Computed values

adsorbate-free Cu (111) facet, C atom (bonded to H, 2 C and Hf; one of 5 alike) of intact adsorbed HfCp(NMe2)3, coverage 0.67 per nm² by r²SCAN ΔSCF on r²SCAN+rVV10 geometries (remark: not checked against measurements; a charge-transfer final state, so the main line may lie higher) → core-level C 1s binding-energy shift (relative to C bonded to H, 2 C and Hf in gaseous HfCp(NMe2)3, after adding the adsorbate-free surface's work function) 0.28 eV, final-state (screening) part of the C 1s shift (relative to C bonded to H, 2 C and Hf in gaseous HfCp(NMe2)3, after adding the adsorbate-free surface's work function) -1.52 eV
the aqueous oxidation of the Si-Si bond of Si(OH)3-SiH3 (a cluster model of silicon) by HO2⁻, no further explicit waters, etchant at 1 mol/L, multistep oxidation by DLPNO-CCSD(T)/CBS//B3LYP-D4 plus ωB97M-V/SMD solvation (remark: this method missed its lab check; the change with temperature is unreliable; with so few waters the separated reactants lie too high, so the etchant seems too reactive) → log10 of the Eyring rate per bond in s⁻¹ (80 °C, 1 mol/L of etchant) 7.6
the reaction SiIOH* → OH* + SiI* on Si-terminated hexagonal MoSi2(10-11) by harmonic transition-state theory on optB88-vdW//rev-vdW-DF2 (remark: the same calculation in rev-vdW-DF2 missed its lab check on barriers) → log10 of the forward rate constant in s⁻¹ (200 °C) 10.8, log10 of the forward rate constant in s⁻¹ (300 °C) 11.1, log10 of the forward rate constant in s⁻¹ (400 °C) 11.4, log10 of the backward rate constant in s⁻¹ (300 °C, per site at unit coverages) 8.3
gas-phase reaction InH3(NMe3) → InH3 + NMe3 by CCSD(T)//PBE0-D3(BJ) → bond dissociation enthalpy at 298 K 95.4 kJ/mol
the second transition state in the aqueous cleavage of the Ga-N bond of Ga(OH)2(H2O)-NHGa(OH)2(H2O) (a cluster model of GaN) by H2O2 (keeping its O-O bond), 3 further explicit waters, etchant at 1 mol/L, a path on which the metal first binds the new group; at this point: Ga-N breaks by ωB97M-V/SMD//B3LYP-D4 → Ga-N Wiberg bond order (bond to the leaving group) 0.11, intrinsic atomic orbital charge on the central Ga 1.34 e, intrinsic atomic orbital charge on the leaving N -0.99 e
reaction Co(CO)3(NO)(g) + 5/2 H2(g) → Co(s) + 3 CO(g) + NH3(g) + H2O(g) by ωB97M(2) with measured sublimation enthalpies (remark: the same calculation in ωB97M-V missed its lab check) → reaction enthalpy at 298 K 0.34 eV
alpha-alumina [R-3c, no. 167], complex formed by N on the O site and N on the O site, charge +1, spin 1/2, about C1 symmetry, nucleus: Al with 5 O at 1.84 to 1.98 Å and 1 N at 2.00 Å, 2.83 Å from the atom with the most spin by DFT-HSE06 (remark: the isotropic part lacks core polarization) → principal ²⁷Al hyperfine value (smallest in size) 57.7 MHz, principal ²⁷Al hyperfine value (middle in size) 58.4 MHz, principal ²⁷Al hyperfine value (largest in size) 77.9 MHz
metathesis reaction ScBr3 + Zn(C2H5)2 → Sc(C2H5)Br2 + Zn(C2H5)Br in the gas phase by ωB97X-D3(BJ) → Sc-Br distance (reacting bond in the first reactant) 2.41 Å, Sc-Br Mayer bond order (reacting bond in the first reactant) 1.12, Hirshfeld charge on the Sc in the first reactant 0.59 e, Zn-C distance (reacting bond in the second reactant) 1.96 Å, Zn-C Mayer bond order (reacting bond in the second reactant) 0.97, Hirshfeld charge on the Zn in the second reactant 0.48 e
HfF4 (amorphous), reaction Hf* + 4 F* + 2 Al(CH3)3(g) → Hf vacancy + HfF2(CH3)2(g) + 2 AlF(CH3)2(g) at a top Hf atom (originally bonded to 6 F), 1.39 nm² cell by rev-vdW-DF2//r²SCAN+rVV10 (remark: r2SCAN+rVV10 missed its lab check on which materials etch; one site of one small amorphous model) → overall reaction energy per atom removed 2.59 eV
WF6 + (CH3)2NNH2 → W(CH3N(CH3)NH)F5 + HF (protonolysis, gas phase) by CCSD(T)//ωB97X-D3(BJ) (remark: the same calculation in ωB97M-V missed its lab check on transition metals' reaction enthalpies) → reaction enthalpy at 298 K -29.3 kJ/mol
a shorted capacitor of wurtzite Zn0.67Mg0.33O (0001) between N-ended NbN(111) electrodes, 8 cation planes thick, ordered alloy with zigzag chains of the rarer cation, rock-salt NbN strained to fit the film, abrupt single-domain model by LDA on r²SCAN+rVV10 geometries (remark: the same calculation in r2SCAN+rVV10 missed its lab check; an electrode reconstructed; a band edge is near the Fermi level in r2SCAN+rVV10, so carriers may spill into the film; includes any change in the interface's bonding) → change in the electron barrier on polarization switching (pointing away from the electrode minus toward it) -0.16 eV
*SiH2Br → *SiHBr + *H on t-WSi2(112) (tetragonal phase, Si-terminated) by harmonic transition-state theory on RPBE//rev-vdW-DF2 (remark: the surface itself rearranges) → log10 of the forward rate constant in s⁻¹ (200 °C) 6.3, log10 of the forward rate constant in s⁻¹ (300 °C) 7.3, log10 of the forward rate constant in s⁻¹ (400 °C) 8.0, log10 of the backward rate constant in s⁻¹ (300 °C, per site at unit coverages) 5.1
carbon dangling bond back-bonded to three silicon atoms near the interface of Al2O3 with the (0001) face of 4H-SiC, 1.0 Å into the 4H-SiC from interface 2, the C face, (000-1), of 4H-SiC against Al2O3 by DFT-HSE06 (remark: one site in one model; this method failed its lab check) → effective correlation energy U (charge 0) 1.59 eV
Ni2Si [Pnma] by RPBE → change in relaxed volume from rev-vdW-DF2's 3.5 %
monoclinic HfO2 [P21/c], interstitial C, charge +1, spin 1/2, about C1 symmetry, nucleus: Hf with 7 O at 2.05 to 2.34 Å and 1 C at 2.32 Å, 2.32 Å from the atom with the most spin by DFT-HSE06 → net spin on the atom (in its Voronoi cell) -0.007 electrons, net p spin on the atom (in its PAW sphere) -0.001 electrons, net d spin on the atom (in its PAW sphere) -0.008 electrons
the aqueous oxidation of the Si-Si bond of Si(OH)2-Si on an edge of a ten-atom cage cut from silicon and capped with H, as on a (100) face (a cluster model of silicon) by HO2⁻, 3 further explicit waters, etchant at 1 mol/L, multistep oxidation by LC-ωPBE-D3(BJ)/SMD//B3LYP-D4 (remark: this method missed its lab check) → Gibbs energy barrier at 25 °C (largest rise from the reactants or any minimum reached first) 48.9 kJ/mol, log10 of the Eyring rate per bond in s⁻¹ (25 °C, 1 mol/L of etchant) 4.2